{"compound": "Al₆Se₅S", "space_group": "P3m1", "system": "+1.5% (0001) biaxial strain", "method": "HSE06+D3", "electron effective mass [mₑ]": 0.48}